Task: estimate the r2SCAN result for CrPd5S in P4/mmm, tetragonal.
Answer: mean Bader effective charge Q_B of Cr 1.00 e, mean Bader effective charge Q_B of Pd -0.13 e and mean Bader effective charge Q_B of S -0.37 e